DFT results

With HSE06, we obtain for interstitial C in monoclinic ZrO2 (P21/c) (charge +1, spin 1/2, about C1 symmetry, nucleus: Zr with 7 O at 2.08 to 2.24 Å and 1 C at 2.39 Å, 2.39 Å from the atom with the most spin) (remark: this charge is never the stable one) a net f spin on the atom (in its PAW sphere) of 0.002 electrons.
With PBEsol, we obtain for adsorbed Ta cluster of size n = 4 on Ir(111) (unreacted with the surface) (remark: the same calculation in r2SCAN+rVV10 missed its lab check; rests on an intact structure that is metastable against reacting with the surface) an energy of the heaped or upright form less the flat-lying form of 1.24 eV.
With ωB97M-V/SMD//B3LYP-D4, we obtain for the hydrolysis of the Si-Si bond in SiH2(OH)-SiF3 (a cluster model of silicon) in aqueous solution (3 further explicit waters, in pure water, associative path) (remark: this method missed its lab check) an electronic energy of the fourth transition state relative to the separated reactants (2 H transfers) of -6.7 kJ/mol and an electronic energy of the product complex relative to the separated reactants of -146.6 kJ/mol.
With r2SCAN-D4/SMD//B3LYP-D4, we obtain for the aqueous Si(OH)2F-OSiH3 + HCl reaction (Si–O cleavage, SiO2 cluster model) (3 further explicit waters, etchant at 1 mol/L, its parts already together, an alternative to the lowest path found, associative path) (remark: this method missed its lab check) a Gibbs energy barrier at 25 °C (largest rise from the reactants or any minimum reached first) of 94.6 kJ/mol.
Calculations on the etch step (*O)3SiF + HCl(g) + H2O(g) → (*O)2SiClF + *OH + H2O(g) (HCl breaking the Si-O back bond, with H2O as the proton's relay) on low-cristobalite SiO2(101) carrying 4.9 single silanol (≡Si–OH) sites per nm² (1.63 nm² cell) with RPBE//r2SCAN+rVV10 (remark: not checked against measurements) yield a co-adsorption energy of both molecules before reaction (negative if bound) of -0.38 eV, a reaction energy (from the separated reactants to the separated products) of 1.19 eV, a reaction energy (from the separated reactants to the separated products, at the best site found) of 0.49 eV and a reaction energy (from the separated reactants to the adsorbed products, before desorption) of 1.01 eV.
With r2SCAN, we obtain for an O atom (bonded to 2 In and 1 Zn; 3.95 Å from the defect) at an O vacancy holding one H (charge +1; as H on metal; the missing O was bonded to 1 In, 1 Ga and 2 Zn; nearest metals Ga at 1.7 Å, Zn at 2.1 Å, In at 2.5 Å, Zn at 2.8 Å and Zn at 3.5 Å) in amorphous multicomponent oxide with In, Ga and Zn cations in a mole ratio of 4:2:3 (remark: not checked against measurements; a learned potential made the glass; without the cell's charged background, about 0.2 eV higher per unit of positive charge; with the core hole its sign may differ) an initial-state O 1s binding-energy shift (relative to its element's mean in the defect-free film) of -0.29 eV and an initial-state O 1s binding-energy shift (relative to the same atom without the defect) of -0.01 eV.
Calculations on a-In-Hf-O with an In:Hf atomic ratio of 5:1 with r2SCAN (remark: a learned potential made the glass; not checked against measurements) yield a mean Bader charge of In of 1.94 e, a mean Bader charge of Hf of 2.70 e and a mean Bader charge of O of -1.30 e.
Calculations on a Ga atom (bonded to 4 O; 2.81 Å from the defect) at interstitial H (charge +1; as a hydroxyl; nearest metals Zn at 2.3 Å, Zn at 2.6 Å, Zn at 2.6 Å, Zn at 2.7 Å and Ga at 2.8 Å) in amorphous InGaZnO4 with HSE06 on r2SCAN geometries (remark: such values missed their lab check; a learned potential made the glass) yield a quadrupole coupling C_Q of ⁷¹Ga of 10.4 MHz.
With r2SCAN, we obtain for TaN (tantalum nitride) (Fm-3m) (in tension along [111], other stresses relaxed) (remark: this method missed its lab check; in r2SCAN the structure is unstable, or nearly so, even before it's strained; another distortion may set in much earlier; earlier instabilities weren't tested) an ideal tensile strength (first peak of the true stress) of 105.3 GPa and a ratio of the ideal strength to the Young's modulus of 0.809.
With r2SCAN, we obtain for a suspended (0001)-oriented film, 2.99 nm in thickness, of Ru (ruthenium) (P63/mmc) (14 atomic layers, with 7.9 O atoms/nm² adsorbed in an ordered layer on the top face, 300 K, current along [11-20], by projection on atomic spheres) (remark: a slightly lower magnetic state may exist) a share of the ballistic conductance (layer 6 from the top) of 6.9 %, a share of the ballistic conductance (layer 7 from the top) of 7.3 %, a share of the ballistic conductance (layer 8 from the top) of 7.2 %, a share of the ballistic conductance (layer 9 from the top) of 6.8 %, a share of the ballistic conductance (layer 10 from the top) of 7.2 % and a share of the ballistic conductance (layer 11 from the top) of 6.9 %.
Calculations on a pair made of a substitutional germanium impurity and iron in an interstitial position in Si (silicon) (charge +1, spin 3/2, about Cs symmetry, nucleus: Si with 4 Si at 2.36 to 2.42 Å and 1 Fe at 2.71 Å, 2.71 Å from the atom with the most spin, mean of 2 alike) with HSE06 (remark: the isotropic part lacks core polarization) yield a principal ²⁹Si hyperfine value (smallest in size) of -4.68 MHz, a principal ²⁹Si hyperfine value (middle in size) of -5.50 MHz and a principal ²⁹Si hyperfine value (largest in size) of -7.86 MHz.
With r2SCAN, we obtain for Pt on Si's site in CoSi2 (Fm-3m) (remark: not checked against measurements) a formation energy relative to that of Pt's most stable site (extreme Co-rich limit, where a native defect costs no energy) of 1.47 eV, a formation energy relative to that of Pt's most stable site (extreme Si-rich limit, where a native defect costs no energy) of 2.87 eV and a formation energy relative to that of Pt's most stable site (chemical potentials midway between their two extremes) of 2.17 eV.